First-principles data

(100)-oriented Fe₃RhPd₂ surface in Cmmm, orthorhombic, d_slab = 7.5 Å / GGA-PBEsol / average nearest-neighbor distance 2.558 Å / vertical distance between the film's topmost and bottommost nuclei 5.777 Å / shortest interatomic contact 2.488 Å
(100)-oriented Tb₂Co₂Al surface in Immm, orthorhombic, d_slab = 8.1 Å / GGA-PBEsol / average nearest-neighbor distance 2.469 Å / vertical distance between the film's topmost and bottommost nuclei 6.243 Å / shortest interatomic contact 2.287 Å
(112̄0)-oriented HgGeSe surface in P3m1, trigonal, d_slab = 9.8 Å / GGA-PBEsol / average nearest-neighbor distance 2.599 Å / vertical distance between the film's topmost and bottommost nuclei 7.628 Å / shortest interatomic contact 2.466 Å
RhPd8 in I4/mmm, (110) surface, 11.6 Å film / r²SCAN / average nearest-neighbor distance 2.722 Å / vertical distance between the film's topmost and bottommost nuclei 9.644 Å / shortest interatomic contact 2.706 Å